Calculated properties

Within HSE06, an Al vacancy near the interface of SiO2 on the polar faces of Al0.25Ga0.75N (1.4 Å into the Al0.25Ga0.75N from interface 2, the N face, (000-1), of Al0.25Ga0.75N against SiO2, at a site bonded to 4 N) (remark: one site in one model; the defect moves or rebonds away from this site; includes a wider rearrangement of the stack; this method missed its lab check) is found to have an E$_{t}$ − E$_{v}$ (+1/0), Al$_{0.25}$Ga$_{0.75}$N of 1.87 eV, a trap level (+1/0) below E$_{C}$ of Al$_{0.25}$Ga$_{0.75}$N of 1.85 eV, a thermodynamic charge-state transition energy (+1/0) measured from the valence band top of amorphous SiO$_{2}$ of 2.76 eV, an E$_{CBM}$(a-SiO$_{2}$) − ε(+1/0) of 4.72 eV, an E$_{t}$ − E$_{v}$ (0/-1), Al$_{0.25}$Ga$_{0.75}$N of 1.89 eV and a trap level (0/-1) below E$_{C}$ of Al$_{0.25}$Ga$_{0.75}$N of 1.83 eV.

Within HSE06, (V_N + Cl) near the interface of polar-oriented Al$_{0.25}$Ga$_{0.75}$N with overlying Si$_{3}$N$_{4}$ (1.2 Å into a-Si$_{3}$N$_{4}$ from interface 1, where Si$_{3}$N$_{4}$ meets the metal-polar (0001) face of Al$_{0.25}$Ga$_{0.75}$N) (remark: one site in one model; a metastable level; includes a wider rearrangement of the stack; this method missed its lab check) is found to have an E$_{t}$ − E$_{v}$ (+1/0), Al$_{0.25}$Ga$_{0.75}$N of 2.68 eV.